Computed values

HSE predicts that an O vacancy with added H and F near the interface of SiO2 on Si(001) (model 2) (0.8 Å into the Si from interface 1) (remark: one site in one model; shallow levels aren't counted) has a most stable charge state over the full Si bandgap of 0.00 e.

HISS gives a regular Si atom (as a self-trapping site) near the interface of HfO2/SiO2 on Si(001) (0.2 Å deep in amorphous HfO2 from its first interface with SiO2, interface 2, site bonded to 4 O) (remark: one site in one model; shallow levels aren't counted) a most stable charge state over the full Si bandgap of 0.00 e.